## BeSrSiO4 in I-4
DFT (r2SCAN) results
density: 3.57 g/cm³
energy above competing phases: 3 meV/atom
cohesive energy: 6.27 eV/atom

## Eu2PCl in R-3m
DFT (PBE) results
density: 5.65 g/cm³
energy above competing phases: -33 meV/atom
cohesive energy: 3.92 eV/atom
states at Fermi level: 0.58 per eV per atom

## LiScTi2O6 in R3
DFT (r2SCAN) results
density: 3.84 g/cm³
cohesive energy: 6.53 eV/atom

## Mg4O9As2 in P-4m2
DFT (PBE) results
density: 2.27 g/cm³
energy above competing phases: 181 meV/atom
cohesive energy: 4.60 eV/atom